Calculated properties

Task: estimate the GW (G₀W₀@PBEsol) result for beta-quartz BeF2.
Answer: calculated energy band gap 12.82 eV